First-principles data

Co8Nb3Ti [P-4m2] was studied in DFT-PBEsol, where its density of states within about 0.4 eV of the Fermi energy equals 1.475 states/eV per atom.

Cd4S3Te [R-3m] was studied in DFT (r2SCAN), where its density of states within about 0.2 eV of the Fermi energy equals 0.129 states/eV per atom.

Within GFN1-xTB (tight binding), 15R-carborundum (under biaxial strain of -1% in the (0001) plane) is found to have a computed E_gap of 2.25 eV. In the lab, unstrained SiC (15R, R3m) shows a band gap of 3.0 eV (indirect).

AlB7As8 [Imm2] was studied in PBE+D3(BJ), where its density equals 3.911 g/cm^3, its ⟨d_NN⟩ equals 1.983 angstrom, its cell parameter a equals 3.448 angstrom, its b lattice parameter equals 28.53 angstrom, its unit-cell edge length c equals 6.061 angstrom and its average As-site bond length (first coordination sphere) equals 1.987 angstrom.

Within DFT-PBE, CdPbSeTe [R3m] (P = 4 GPa) (remark: without LO-TO splitting) is found to have a highest optical phonon frequency at Γ of 138 cm⁻¹.

Al [Fm-3m] was studied in DFT-PBEsol, where its density of states within about 0.2 eV of the Fermi energy equals 0.391 states/eV per atom, its Fermi-surface average of v_F equals 14.98 10⁵ m/s, its polycrystalline shear modulus in the Voigt-Reuss-Hill approximation equals 34.35 GPa, its VRH Young's modulus equals 90.57 GPa, its elastic stiffness c11 equals 121.6 GPa and its elastic stiffness c12 equals 63.74 GPa. In the lab, it shows a shear modulus of 26 GPa (bulk), a Young's modulus of 70 GPa (fcc), a C11 of 108.2 GPa (fcc) and a C12 of 62.6 GPa (single crystal, 293 K, ultrasonic).

Within BLYP, Al5CuCo [Cm] (remark: doubtful: it includes the strain energy of another functional's geometry) is found to have a ΔE_f of -0.21 eV per atom.

Within PBE+D3(BJ), magnesium silicon arsenide [R-3m] is found to have a density of states within about 0.2 eV of the Fermi energy of 0.436 states/eV per atom and a Fermi-surface average of v_F of 6.267 10⁵ m/s.